polar orthorhombic (Pca21) HfO2 with Al on 6.25% of the cation sites and Nb on 6.25% of the cation sites, clamped to the polar phase's (001) plane at -2% biaxial strain, in its own lowest orientation, one quasi-random Hf28Al2Nb2O64 cell
functional: HSE06 on r²SCAN+rVV10 geometries
remark: not checked against measurements
highest occupied level relative to that of the polar Pca2_1 film, aligned at the anions: -0.05 eV
CBM position referenced to the CBM of the polar Pca21 film, using anion alignment: -0.04 eV

La-doped tetragonal (P42/nmc) Hf0.5Zr0.5O2 with La on 12.5% of cation sites and compensating vacancies on 3.12% of O sites, +2% biaxial strain relative to the polar phase's (001) plane, lowest-energy orientation for this phase, one Hf14Zr14La4O62 SQS cell
functional: HSE06 on r²SCAN+rVV10 geometries
remark: not checked against measurements; the polar phase is strongly distorted; the tetragonal cell is distorted, and is tetragonal only on average
highest occupied level relative to that of the polar Pca2_1 film, aligned at the anions: 0.18 eV
CBM position referenced to the CBM of the polar Pca21 film, using anion alignment: 0.24 eV

non-polar orthorhombic (Pbcn) HfO2 with Gd on 6.25% of the cation sites and compensating vacancies on 1.56% of the O sites, clamped to the polar phase's (001) plane at -2% biaxial strain, in its own lowest orientation, one quasi-random Hf30Gd2O63 cell
functional: HSE06 on r²SCAN+rVV10 geometries
remark: not checked against measurements; 4f levels left out
highest occupied level relative to that of the polar Pca2_1 film, aligned at the anions: -0.31 eV
CBM position referenced to the CBM of the polar Pca21 film, using anion alignment: -0.27 eV

t-ZrO2 (P42/nmc), on a (011) polar-phase template at -2% epitaxial strain, each phase in its own minimum-energy orientation
functional: HSE06 on r²SCAN+rVV10 geometries
remark: not checked against measurements
highest occupied level relative to that of the polar Pca2_1 film, aligned at the anions: -0.17 eV
CBM position referenced to the CBM of the polar Pca21 film, using anion alignment: -0.10 eV

lutetium-doped HfO2, antipolar orthorhombic phase (Pbca), 6.25% of cation sites doped, 1.56% of oxygen sites vacant as compensation, -2% biaxial strain relative to the polar phase's (001) plane, lowest-energy orientation for this phase, one Hf30Lu2O63 SQS cell
functional: HSE06 on r²SCAN+rVV10 geometries
remark: not checked against measurements
highest occupied level relative to that of the polar Pca2_1 film, aligned at the anions: -0.16 eV
CBM position referenced to the CBM of the polar Pca21 film, using anion alignment: -0.01 eV

HfO2 in the polar orthorhombic (Pca2₁) phase with anion-site N (3.12%) and compensating vacancies on 1.56% of the O sites, coherent with the polar phase's (001) plane at -2% biaxial strain, in its own energetically preferred orientation, Hf32O61N2 simulation cell
functional: HSE06 on r²SCAN+rVV10 geometries
remark: not checked against measurements
highest occupied level relative to that of the polar Pca2_1 film, aligned at the anions: -0.04 eV
CBM position referenced to the CBM of the polar Pca21 film, using anion alignment: -0.03 eV

Be-doped tetragonal (P42/nmc) ZrO2 with Be on 3.12% of cation sites and compensating vacancies on 1.56% of O sites, 0% biaxial strain relative to the polar phase's (001) plane, lowest-energy orientation for this phase, one Zr31BeO63 SQS cell
functional: HSE06 on r²SCAN+rVV10 geometries
remark: not checked against measurements
highest occupied level relative to that of the polar Pca2_1 film, aligned at the anions: -0.11 eV
CBM position referenced to the CBM of the polar Pca21 film, using anion alignment: 0.31 eV

La-doped tetragonal (P42/nmc) HfO2 with La on 6.25% of cation sites and compensating vacancies on 1.56% of O sites, -2% biaxial strain relative to the polar phase's (111) plane, lowest-energy orientation for this phase, one Hf30La2O63 SQS cell
functional: HSE06 on r²SCAN+rVV10 geometries
remark: not checked against measurements; the tetragonal cell is distorted, and is tetragonal only on average
highest occupied level relative to that of the polar Pca2_1 film, aligned at the anions: 0.01 eV
CBM position referenced to the CBM of the polar Pca21 film, using anion alignment: 0.75 eV

tetragonal Hf0.5Zr0.5O2:Al,Ta (P42/nmc, 6.25% Al and 6.25% Ta relative to all cations), -2% biaxial strain relative to the polar phase's (001) plane, lowest-energy orientation for this phase, one Hf14Zr14Al2Ta2O64 SQS cell
functional: HSE06 on r²SCAN+rVV10 geometries
remark: not checked against measurements; the tetragonal cell is distorted, and is tetragonal only on average
highest occupied level relative to that of the polar Pca2_1 film, aligned at the anions: -0.21 eV
CBM position referenced to the CBM of the polar Pca21 film, using anion alignment: -0.11 eV

Zn-doped tetragonal (P42/nmc) Hf0.5Zr0.5O2 with Zn on 3.12% of cation sites and compensating vacancies on 1.56% of O sites, +2% biaxial strain relative to the polar phase's (111) plane, lowest-energy orientation for this phase, one Zr16Hf15ZnO63 SQS cell
functional: HSE06 on r²SCAN+rVV10 geometries
remark: not checked against measurements; the tetragonal cell is distorted, and is tetragonal only on average
highest occupied level relative to that of the polar Pca2_1 film, aligned at the anions: -0.16 eV
CBM position referenced to the CBM of the polar Pca21 film, using anion alignment: 0.41 eV

Sr-doped tetragonal (P42/nmc) Hf0.5Zr0.5O2 with Sr on 3.12% of cation sites and compensating vacancies on 1.56% of O sites, -3% biaxial strain relative to the polar phase's (001) plane, lowest-energy orientation for this phase, one Zr16Hf15SrO63 SQS cell
functional: HSE06 on r²SCAN+rVV10 geometries
remark: not checked against measurements
highest occupied level relative to that of the polar Pca2_1 film, aligned at the anions: 0.01 eV
CBM position referenced to the CBM of the polar Pca21 film, using anion alignment: 0.30 eV

antipolar orthorhombic (Pbca) ZrO2 with La on 6.25% of the cation sites and Nb on 6.25% of the cation sites, clamped to the polar phase's (001) plane at 0% biaxial strain, in its own lowest orientation, one quasi-random Zr28La2Nb2O64 cell
functional: HSE06 on r²SCAN+rVV10 geometries
remark: not checked against measurements
highest occupied level relative to that of the polar Pca2_1 film, aligned at the anions: -0.05 eV
CBM position referenced to the CBM of the polar Pca21 film, using anion alignment: -0.10 eV

Ce-substituted Pca2₁ Hf0.5Zr0.5O2, 12.5% of cation sites, 0% biaxial strain relative to the polar phase's (001) plane, lowest-energy orientation for this phase, one Hf14Zr14Ce4O64 SQS cell
functional: HSE06 on r²SCAN+rVV10 geometries
remark: not checked against measurements
highest occupied level relative to that of the polar Pca2_1 film, aligned at the anions: 0.00 eV
CBM position referenced to the CBM of the polar Pca21 film, using anion alignment: 0.00 eV

polar orthorhombic (Pca21) HfO2 with Ti on 6.25% of the cation sites, clamped to the polar phase's (001) plane at 0% biaxial strain, in its own lowest orientation, one quasi-random Hf30Ti2O64 cell
functional: HSE06 on r²SCAN+rVV10 geometries
remark: not checked against measurements
highest occupied level relative to that of the polar Pca2_1 film, aligned at the anions: 0.00 eV
CBM position referenced to the CBM of the polar Pca21 film, using anion alignment: 0.00 eV

ferroelectric Pca21-phase ZrO2 with uncompensated V_O (1.56% of O sites), coherent with the polar phase's (001) plane at 0% biaxial strain, in its own energetically preferred orientation, Zr32O63 simulation cell
functional: HSE06 on r²SCAN+rVV10 geometries
remark: not checked against measurements
highest occupied level relative to that of the polar Pca2_1 film, aligned at the anions: 0.00 eV
CBM position referenced to the CBM of the polar Pca21 film, using anion alignment: 0.00 eV

Nd-doped m-HfO2 (P21/c), 6.25 cat% Nd, with 1.56% compensating O vacancies, 0% biaxial strain relative to the polar phase's (001) plane, lowest-energy orientation for this phase, one Hf30Nd2O63 SQS cell
functional: HSE06 on r²SCAN+rVV10 geometries
remark: not checked against measurements; 4f levels left out
highest occupied level relative to that of the polar Pca2_1 film, aligned at the anions: -0.06 eV
CBM position referenced to the CBM of the polar Pca21 film, using anion alignment: 0.11 eV

polar Pca2₁ HfO2 containing Mg on 6.25% of cation sites together with compensating O-site vacancies on 3.12% of O sites, -2% biaxial strain relative to the polar phase's (111) plane, lowest-energy orientation for this phase, one Hf30Mg2O62 SQS cell
functional: HSE06 on r²SCAN+rVV10 geometries
remark: not checked against measurements
highest occupied level relative to that of the polar Pca2_1 film, aligned at the anions: 0.00 eV
CBM position referenced to the CBM of the polar Pca21 film, using anion alignment: 0.00 eV

Y-doped m-HfO2 (P21/c), 6.25 cat% Y, with 1.56% compensating O vacancies, 0% biaxial strain relative to the polar phase's (001) plane, lowest-energy orientation for this phase, one Hf30Y2O63 SQS cell
functional: HSE06 on r²SCAN+rVV10 geometries
remark: not checked against measurements
highest occupied level relative to that of the polar Pca2_1 film, aligned at the anions: -0.07 eV
CBM position referenced to the CBM of the polar Pca21 film, using anion alignment: 0.15 eV

polar Pca2₁ HfO2 containing Sc on 12.5% of cation sites together with compensating O-site vacancies on 3.12% of O sites, 0% biaxial strain relative to the polar phase's (111) plane, lowest-energy orientation for this phase, one Hf28Sc4O62 SQS cell
functional: HSE06 on r²SCAN+rVV10 geometries
remark: not checked against measurements
highest occupied level relative to that of the polar Pca2_1 film, aligned at the anions: 0.00 eV
CBM position referenced to the CBM of the polar Pca21 film, using anion alignment: 0.00 eV